Simulation summary

formula & space group & functional & strongest infrared line [cm-1] & strongest infrared line's intensity [km/mol] & total infrared intensity [km/mol] & highest polar longitudinal frequency [cm-1] & experiment \\
\hline
Ca1 La2 O6 Zr1 & R3̄ & r2SCAN & 324 & 4938 & 10319 & 639 & - \\
hexagonal MnInO₃ & P6₃cm & r2SCAN+U and HSE06 & 320 & 1720 & 4537 & 739 & - \\
Ga1 O3 Sc1 & P6₃/mmc & r2SCAN & 347 & 2461 & 4396 & 720 & - \\
Dy1 P5 & P2₁/m & r2SCAN & 478 & 189 & 666 & 485 & - \\
Ca4V2O9 & P-3c1 & r2SCAN & 589 & 4781 & 15846 & 775 & - \\
Ga5 P3 Se3 & Pmm2 & r2SCAN & 357 & 638 & 2870 & 393 & - \\
hexagonal Gd₂O₂S & - & r2SCAN and HSE06 & 350 & 1839 & 3788 & 550 & - \\
LaCu2O4 & C2/c & r2SCAN and HSE06 & 565 & 749 & 3957 & 661 & - \\
Al6 O11 Sr2 & Pnnm & r2SCAN & 785 & 808 & 12596 & 965 & - \\
Er1 Fe1 O3 & Pnma & r2SCAN+U and HSE06 & 324 & 933 & 4877 & 675 & - \\
Fe1 Na1 O2 & P4₁2₁2 & r2SCAN+U and HSE06 & 637 & 1031 & 2264 & 756 & - \\
Ni(N2H5)2(SO4)2 & P-1 & r2SCAN+U+rVV10 and HSE06 & 3040 & 3116 & 17060 & 3466 & - \\
Cs1 Se3 Y1 Zn1 & Cmcm & r2SCAN+rVV10 and r2SCAN & 148 & 466 & 1163 & 250 & - \\
Nb4 O12 V1 & P1 & r2SCAN+U and HSE06 & 508 & 2300 & 33730 & 976 & - \\
Ag2 Ga1 In1 Se2 Te2 & C2 & r2SCAN+rVV10 and r2SCAN & 228 & 214 & 1134 & 241 & - \\
In2 S3 & I4₁md & r2SCAN+rVV10 and r2SCAN & 242 & 561 & 1288 & 365 & - \\
Pb1 S1 & Cmcm & r2SCAN+rVV10 and r2SCAN & 26 & 771 & 1756 & 269 & Pb1 S1 (phase not stated): zone-centre LO phonon 26.3 meV (4.2 K, tunnel diode conductance) \\
Ag2 Ge1 Mg1 Te4 & I4̄2m & r2SCAN+rVV10 and r2SCAN & 228 & 410 & 1154 & 260 & - \\
Ca3 Mn2 O8 Sr1 & P4mm & r2SCAN+U and HSE06 & 344 & 3682 & 19191 & 836 & - \\
C₁₈H₆Ca₃O₁₂ & R3̄ & r2SCAN+rVV10 and r2SCAN & 1371 & 5856 & 19380 & 3173 & - \\
Nb1 O4 Zr1 & I4₁md & PBEsol+U & 455 & 3688 & 9871 & 763 & - \\
As2 Ca1 O6 & P3̄1m & r2SCAN & 531 & 2786 & 6005 & 786 & - \\
IrF4 & Fdd2 & r2SCAN and HSE06 & 518 & 374 & 1116 & 713 & - \\
As4 Ba1 Sr2 & Fdd2 & r2SCAN+rVV10 and r2SCAN & 153 & 192 & 1220 & 243 & - \\
stillwellite-type BaBPO₅ & - & r2SCAN & 933 & 1793 & 6312 & 1249 & - \\
Cl4 Mn1 Na2 & Pbam & r2SCAN+U and HSE06 & 158 & 325 & 1044 & 285 & - \\
Br1 F5 Sn3 & P2₁/c & r2SCAN & 310 & 544 & 3794 & 477 & - \\
rhombohedral Ca₃SiO₅ & R3m & r2SCAN & 939 & 789 & 5907 & 996 & - \\
F6 Mg1 Ru1 & R3̄ & r2SCAN and HSE06 & 570 & 1156 & 2698 & 701 & - \\
S1 Se1 Si1 & Ima2 & r2SCAN+rVV10 and r2SCAN & 451 & 629 & 1044 & 592 & - \\
Br1 F3 Rb1 Sb1 & P1̄ & r2SCAN & 459 & 357 & 1367 & 562 & - \\
In7 S10 & R32 & r2SCAN+rVV10 and r2SCAN & 263 & 707 & 4899 & 377 & - \\